First-principles data

At the DFT (r2SCAN) level, tetragonal AlInBeS4 (I-4) shows a V/N of 21 Å³ per atom.
At the r²SCAN+rVV10 level, the tetragonal BiLiGeS4(100) surface (P4/nnc) shows an ionization potential (IP) of 6.7 eV.
At the DFT (r2SCAN) level, orthorhombic AlS (aluminium monosulfide) (Pnnm) shows a 58.4 nm reflectivity calculated with time-dependent DFT of 5 %, a 30.4 nm reflectivity calculated with time-dependent DFT of 0.16 %, an absorption length at 58.4 nm (TDDFT) of 28.7 nm and an absorption length at 30.4 nm (TDDFT) of 474.5 nm.
According to optB86b-vdW, rhombohedral AsP (R3m) has a ρ of 4.57 g/cc, a formation energy ΔE_cp relative to the most competing phases of 46 meV per atom and a DOS at the Fermi level of 0.07 per eV per atom.
According to hybrid DFT (HSE06), trigonal AlInAg2O4 (P-3m1) has an E_form of -1.5 eV atom⁻¹.
At the r²SCAN+rVV10 level, cubic BeLiP (F-43m) shows a ρ of 2.03 g/cc, a formation energy ΔE_cp relative to the most competing phases of 79 meV per atom and a crystal binding energy relative to isolated atoms of 3.60 eV atom⁻¹. As measured, BeLiP (anti-PbFCl type, P4/nmm) has a density of 1.98 g/cm³.
According to phonons at Γ and the response to a field (r²SCAN+rVV10), Pb4MgSe5 (I4) (temperature: 600, bands: hse06, carriers: electrons, doping: 19) has a static dielectric constant ε_s (AMSET input) of 77.6 and an effective polar optical phonon energy ħω_po of 20 meV.
According to DFT (r2SCAN), the cubic CoMg(111) surface (Fd-3m) has an E_surf of 1.1 J m⁻².